DFT results

LDA gives the tetragonal Y2NiN2 (001) surface (I4/mmm, #139) (film thickness 11.9 Å) a density of states within about 0.2 eV of the Fermi level of 0.388 states/eV per atom.

PBEsol gives the tetragonal YSc2Pd3 (110) surface (P4/mmm, #123) (film thickness 7.1 Å) a density of states within about 0.2 eV of the Fermi level of 0.697 states/eV per atom.

r2SCAN+D3(BJ) gives monoclinic HfZrTiTe6 (Cm, #8) a density of states within about 0.2 eV of the Fermi level of 0.298 states/eV per atom.

r²SCAN gives hexagonal RuCu (P-6m2, #187) a density of states within about 0.2 eV of the Fermi level of 1.181 states/eV per atom and a mean Fermi velocity of 3.793 10⁵ m/s.

r²SCAN gives the orthorhombic Y2PdCuAl4 (010) surface (Amm2, #38) (film thickness 10.6 Å) a density of states within about 0.2 eV of the Fermi level of 0.441 states/eV per atom.

optB88-vdW gives the monoclinic AgGa4Al3 (010) surface (C2/m, #12) (film thickness 5.8 Å) a density of states within about 0.2 eV of the Fermi level of 0.415 states/eV per atom.

HSE06 gives a (110) film of MgYAuCu (about 7 Å thick, with Ag for the outermost Au) (remark: doubtful) a density of states within about 0.2 eV of the Fermi level of 0.445 states/eV per atom.

HSE06 gives the (100) surface of In2AsSb (P4/nmm) (8.5 Å film) (remark: doubtful) a density of states within about 0.2 eV of the Fermi level of 0.287 states/eV per atom.

N12 predicts that monoclinic NbMo2S5Se (Cm, #8) has a density of states within about 0.2 eV of the Fermi level of 0.328 states/eV per atom.

r²SCAN gives the trigonal CoPtCu4 (10-10) surface (P-3m1, #164) (film thickness 4.5 Å) a density of states within about 0.2 eV of the Fermi level of 0.510 states/eV per atom, a spin polarisation near the Fermi level of -26.73 % and a largest spin moment on one atom of 2.012 μB.

PBEsol gives the tetragonal La2AsTe (110) surface (P4/mmm, #123) (film thickness 6.3 Å) a density of states within about 0.2 eV of the Fermi level of 0.538 states/eV per atom.

TM predicts that tetragonal HfZrAg (I4mm, #107) has a density of states within about 0.2 eV of the Fermi level of 0.481 states/eV per atom and a mean Fermi velocity of 4.277 10⁵ m/s.

HSE12 predicts that orthorhombic Ti5Cu (Cmmm, #65) has a density of states within about 0.2 eV of the Fermi level of 0.622 states/eV per atom.

HSE06 predicts that the orthorhombic dinickel silicide (010) surface (Pmmn, #59) (film thickness 9.4 Å) has a density of states within about 0.2 eV of the Fermi level of 0.370 states/eV per atom.

PBEsol predicts that a (110)-cut slab of AuBi (thickness ≈ 10 Å, Ag substituted for the outermost Au) has a density of states within about 0.2 eV of the Fermi level of 0.590 states/eV per atom.

LDA predicts that the monoclinic Ni2AlP (010) surface (P2_1/c, #14) (film thickness 8.2 Å) has a density of states within about 0.2 eV of the Fermi level of 0.535 states/eV per atom.

r2SCAN+SOC predicts that the cubic Ba2Au (110) surface (Fd-3m, #227) (film thickness 11.6 Å) has a density of states within about 0.2 eV of the Fermi level of 0.771 states/eV per atom.

r²SCAN predicts that In3Se (R-3m) has a density of states within about 0.2 eV of the Fermi level of 0.361 states/eV per atom and a mean Fermi velocity of 8.935 10⁵ m/s.

rev-vdW-DF2 predicts that the hexagonal W3MoC4 (11-20) surface (P-6m2, #187) (film thickness 7.2 Å) (remark: doubtful) has a density of states within about 0.2 eV of the Fermi level of 0.388 states/eV per atom.

optB86b-vdW predicts that an ultrathin sheet of monoclinic TaSn3S6Se2 (Pm, #6) (2-layer-thick film) has a density of states within about 0.2 eV of the Fermi level of 0.150 states/eV per atom.

AM05 gives the (10-10) surface of PdNiSn2 (P-3m1) (13.9 Å film) a density of states within about 0.2 eV of the Fermi level of 0.531 states/eV per atom.

HSE06 gives MgIr4 (I4/m) a density of states within about 0.2 eV of the Fermi level of 0.372 states/eV per atom.

r2SCAN+rVV10 predicts that the tetragonal Co2PdAl3 (110) surface (P4/mmm, #123) (film thickness 7.9 Å) has a density of states within about 0.2 eV of the Fermi level of 0.323 states/eV per atom, a spin polarisation near the Fermi level of -15.07 % and a largest spin moment on one atom of 1.172 μB.

r²SCAN gives Cu3Zn (Pm-3m) a density of states within about 0.2 eV of the Fermi level of 0.275 states/eV per atom and a mean Fermi velocity of 11.23 10⁵ m/s.